Calculated properties

gas-phase dissociative ionization e⁻ + AcOEt → CH3CH2OCO + CH3⁺ + 2 e⁻, parent molecule: ethyl acetate by CCSD(T)//ωB97X-D3(BJ) -> thermochemical onset at 0 K 13.79 eV
ion-pair production in the gas phase (e + C₂H₂ → H⁺ + C₂H⁻ + e), parent molecule: acetylene by B2GP-PLYP-D3(BJ)//ωB97X-D3(BJ) (remark: not checked against measurements) -> thermochemical onset at 0 K 16.29 eV
I atom elimination from HfCl₃I upon gas-phase electron capture to leave the HfCl₃⁻ anion by ωB97M-V//ωB97X-D3(BJ) (remark: not checked against measurements) -> thermochemical onset at 0 K 2.26 eV
NO⁻ + Co(CO)(PF₃) fragmentation channel in DEA to gaseous Co(CO)(NO)(PF₃) by ωB97M-V//ωB97X-D3(BJ) (remark: not checked against measurements; the double hybrid and the other functionals disagree; spin-contaminated) -> thermochemical onset at 0 K 1.58 eV
the gas-phase dissociative ionization e⁻ + BHI → BH + I⁺ + 2 e⁻ by PBE0-D3(BJ)//ωB97X-D3(BJ) (remark: not checked against measurements) -> thermochemical onset at 0 K 13.56 eV
Ru(OH)₃⁺ + OH⁻ channel in the electron-impact ion-pair dissociation of gas-phase Ru(OH)₄ by r2SCAN-D4//ωB97X-D3(BJ) (remark: not checked against measurements) -> thermochemical onset at 0 K 9.53 eV
the gas-phase dissociative electron attachment e⁻ + W(O)Me2 → W(O)Me⁻ + CH3 by r2SCAN-D4//ωB97X-D3(BJ) (remark: not checked against measurements; a ground state's spin is unsure) -> thermochemical onset at 0 K 2.02 eV
F atom elimination from GeF(OH)₃ upon gas-phase electron capture to leave the Ge(OH)₃⁻ anion by CCSD(T)//ωB97X-D3(BJ) (remark: not checked against measurements) -> thermochemical onset at 0 K 3.09 eV
the gas-phase ion-pair formation e⁻ + GeF2Br → GeFBr⁺ + F⁻ + e⁻ by B2GP-PLYP-D3(BJ)//ωB97X-D3(BJ) (remark: not checked against measurements) -> thermochemical onset at 0 K 10.08 eV
polar dissociation of an isolated Mo(CO)₂(N₂) molecule to Mo(CO)(N₂)⁻ and CO⁺ by electron impact by B2GP-PLYP-D3(BJ)//ωB97X-D3(BJ) (remark: not checked against measurements; the double hybrid and the other functionals disagree; a ground state's spin is unsure) -> thermochemical onset at 0 K 16.15 eV
gas-phase dissociative electron attachment e⁻ + MoO(acac) → MoO⁻ + acac, acac: acetylacetonato by r2SCAN-D4//ωB97X-D3(BJ) (remark: not checked against measurements; a ground state's spin is unsure) -> thermochemical onset at 0 K 4.14 eV
loss of neutral O₂CH on electron ionization of gas-phase Mn(O₂CH) to leave Mn⁺ and 2 free electrons by CCSD(T)//ωB97X-D3(BJ) (remark: not checked against measurements) -> thermochemical onset at 0 K 11.35 eV
gas-phase dissociative ionization e⁻ + MoCl2(PMe3)2 → MoCl(PMe3)2 + Cl⁺ + 2 e⁻ by r2SCAN-D4//ωB97X-D3(BJ) (remark: not checked against measurements; a ground state's spin is unsure) -> thermochemical onset at 0 K 17.62 eV
the gas-phase dissociative ionization e⁻ + PdF3 → PdF2 + F⁺ + 2 e⁻ by PBE0-D3(BJ)//ωB97X-D3(BJ) (remark: not checked against measurements; a ground state's spin is unsure) -> thermochemical onset at 0 K 19.28 eV
I atom elimination from YI₂(OH) upon gas-phase electron capture to leave the YI(OH)⁻ anion by PBE0-D3(BJ)//ωB97X-D3(BJ) (remark: not checked against measurements) -> thermochemical onset at 0 K 2.81 eV
the gas-phase ion-pair formation e⁻ + AlH2Cl → AlHCl⁺ + H⁻ + e⁻ by r2SCAN-D4//ωB97X-D3(BJ) (remark: not checked against measurements) -> thermochemical onset at 0 K 10.28 eV
gas-phase dissociative ionization e⁻ + EtCOOH → C2H5 + HOCO⁺ + 2 e⁻, parent molecule: propionic acid by B2GP-PLYP-D3(BJ)//ωB97X-D3(BJ) (remark: this method's mean absolute error is over its lab check's limit) -> thermochemical onset at 0 K 11.90 eV
gas-phase dissociative electron attachment e⁻ + LaH(OMe)2 → La(OMe)2⁻ + H by r2SCAN-D4//ωB97X-D3(BJ) (remark: not checked against measurements) -> thermochemical onset at 0 K 2.22 eV
ion-pair production in the gas phase (e + AsO₂Cl → AsO₂⁺ + Cl⁻ + e) by CCSD(T)//ωB97X-D3(BJ) (remark: not checked against measurements) -> thermochemical onset at 0 K 9.79 eV
the gas-phase ion-pair formation e⁻ + ZrCp2 → ZrCp⁺ + Cp⁻ + e⁻ by PBE0-D3(BJ)//ωB97X-D3(BJ) (remark: not checked against measurements) -> thermochemical onset at 0 K 8.47 eV
H atom elimination from TeHBr upon gas-phase electron capture to leave the TeBr⁻ anion by B2GP-PLYP-D3(BJ)//ωB97X-D3(BJ) (remark: not checked against measurements) -> thermochemical onset at 0 K 0.17 eV
the gas-phase ion-pair formation e⁻ + AuCl3 → AuCl2⁺ + Cl⁻ + e⁻ by r2SCAN-D4//ωB97X-D3(BJ) (remark: not checked against measurements; a ground state's spin is unsure) -> thermochemical onset at 0 K 8.20 eV
ion-pair production in the gas phase (e + Ru(O)H₂ → Ru(O)H⁺ + H⁻ + e) by r2SCAN-D4//ωB97X-D3(BJ) (remark: not checked against measurements; a ground state's spin is unsure) -> thermochemical onset at 0 K 11.38 eV
gas-phase dissociative ionization e⁻ + BMeF → BMe + F⁺ + 2 e⁻ by r2SCAN-D4//ωB97X-D3(BJ) (remark: not checked against measurements) -> thermochemical onset at 0 K 23.88 eV
the gas-phase dissociative electron attachment e⁻ + C2H3Cl → CHClCH + H⁻, parent molecule: chloroethylene by r2SCAN-D4//ωB97X-D3(BJ) (remark: not checked against measurements) -> thermochemical onset at 0 K 3.87 eV
gas-phase dissociative ionization e⁻ + CF3OCF=CF2 → CF2CFO⁺ + CF3 + 2 e⁻, parent molecule: perfluoro(methyl vinyl ether) by B2GP-PLYP-D3(BJ)//ωB97X-D3(BJ) (remark: this method's mean absolute error is over its lab check's limit) -> thermochemical onset at 0 K 11.79 eV
gas-phase EI fragmentation pathway CF₃SH + e⁻ → CF₂SH + F⁺ + 2e⁻, parent molecule: trifluoromethanethiol by PBE0-D3(BJ)//ωB97X-D3(BJ) (remark: not checked against measurements) -> thermochemical onset at 0 K 22.44 eV
the gas-phase dissociative ionization e⁻ + GeOF → GeO + F⁺ + 2 e⁻ by r2SCAN-D4//ωB97X-D3(BJ) (remark: not checked against measurements) -> thermochemical onset at 0 K 20.37 eV
gas-phase dissociative ionization e⁻ + GeH2(OMe) → GeH2⁺ (as loosely held pieces) + OCH3 + 2 e⁻ by PBE0-D3(BJ)//ωB97X-D3(BJ) (remark: not checked against measurements) -> thermochemical onset at 0 K 11.37 eV
ion-pair production in the gas phase (e + HfI₃ → HfI₂⁺ + I⁻ + e) by B2GP-PLYP-D3(BJ)//ωB97X-D3(BJ) (remark: not checked against measurements) -> thermochemical onset at 0 K 8.00 eV
the gas-phase dissociative electron attachment e⁻ + Pt(O2CH) → Pt + O2CH⁻ by ωB97M-V//ωB97X-D3(BJ) (remark: not checked against measurements; a ground state's spin is unsure) -> thermochemical onset at 0 K -0.37 eV
gas-phase dissociative ionization e⁻ + (SiMeCl2)2 → CH3SiCl2SiCl2 + CH3⁺ + 2 e⁻, parent molecule: 1,1,2,2-tetrachloro-1,2-dimethyldisilane by PBE0-D3(BJ)//ωB97X-D3(BJ) (remark: not checked against measurements) -> thermochemical onset at 0 K 13.68 eV